First-principles data

crystal & symmetry & system & theory & remark & base-10 logarithm of the number of vacancies per host atom needed to bind half of the bromine atoms at 100 °C & base-10 logarithm of the number of vacancies per host atom needed to bind half of the bromine atoms at 400 °C & base-10 logarithm of the number of vacancies per host atom needed to bind half of the bromine atoms at 800 °C \\
\hline
WC & P$\bar{6}$m2, #187 & bromine trapped by the tungsten vacancy & r2SCAN+rVV10 on rescaled r2SCAN geometries & not checked against measurements; the small cell strains the interstitial, raising its energy & -108.5 & -60.6 & -38.3 \\
TiSi$_{2}$ & Cmcm, #63 & bromine trapped by the silicon vacancy, lowest in energy of the symmetry-distinct Si sites & RPBE on rescaled r2SCAN geometries & not checked against measurements; the lowest interstitial has a host atom off its site, which may take a high barrier to reach; includes the vacancy's move to another kind of site & -63.5 & -35.2 & -22.1 \\